Simulation summary

| formula | symmetry | functional | result |
|---|---|---|---|
| Rb2Li2PuO4 | C2/m | r2SCAN | shortest Li–O distance 1.97 Å; shortest Pu–O distance 2.21 Å; shortest Rb–O distance 2.95 Å |
| GeAsSe | C2/m | r2SCAN | r²SCAN energy gap without spin-orbit interaction 0.67 eV |
| Ca2In6Sn | P-3m1 | r2SCAN | Re(ε) at 633 nm -13; Im(ε) at 633 nm 21 |
| PrAgPb | P6_3mc | r2SCAN | D(EF) with spin-orbit interaction 0.13 per eV per atom |
| K4SnTe2Se2 | Pnma | r2SCAN+rVV10 | bulk modulus B0 15 GPa |
| BaSr2InO | P4/mmm | r2SCAN+rVV10 | DOS(EF) 0.54 per eV per atom |
| Sr2RuNbO6 | I4/m | r2SCAN | Drude plasma energy ħΩ_p 2.14 eV; Fermi velocity vF (rms) 2.92 ×10⁵ m/s; product of electrical resistivity ρ and carrier mean free path λ 33.0 ×10⁻¹⁶ Ω m²; minimum plasma frequency 1.88 eV; highest plasma frequency ωp in any direction 2.26 eV; resistivity–mean free path product along the best axis 32.1 ×10⁻¹⁶ Ω m² |
| Ca5Pd6In | Immm | r2SCAN | Re(ε) at 633 nm -8.7; Im(ε) at 633 nm 7.1 |
| CaAcAsTe | R3m | r2SCAN+rVV10 | energy above the hull (EAH) 49 meV/atom; E_coh per atom 4.71 eV/atom; crystallographic density Dx 5.96 g/cm3; formation energy per atom including spin-orbit coupling -1.799 eV/atom |
| Y6Pt2In | Immm | r2SCAN | In 5p electron count per atom (filled states) 2.6; DOS-weighted average of E − EF over occupied In 5p states -1.76 eV |
| Nb4Ru | C2/m | r2SCAN | unscreened Drude ħω_p 5.93 eV; lowest principal unscreened plasma frequency 5.37 eV; lowest volume plasmon energy Ep 10.77 eV; −ε1/ε2 at 633 nm 0.35; fraction of incident sunlight absorbed by an opaque specimen 30 %; VLT (10 nm film) 16 % |
| LaPdAuIn2 | P4/nmm | r2SCAN | D(EF) with spin-orbit interaction 0.59 per eV per atom |
| Pb(SH)Br | C2/m | r2SCAN+rVV10 | hole mass along the b-axis 0.70 m₀; mh* (10° from c) 1.4 m₀; hole effective mass at 10° from the a* axis 2.8 m₀ |
| CaCo(SeO4)2 | R-3 | r2SCAN+U | mean atomic volume 12.2 Å^3/atom |
| Ti4CuAu | P4/mmm | r2SCAN | ratio of absorption cross-section to particle volume for a small sphere suspended in water at wavelengths of 400 to 700 nm 15 μm²/μm³; ratio of absorption cross-section to particle volume for a small sphere suspended in water at wavelengths of 700 to 1350 nm 3.9 μm²/μm³ |
| CoRh2Ir2 | Immm | r2SCAN | mean atomic volume 13.4 Å^3/atom |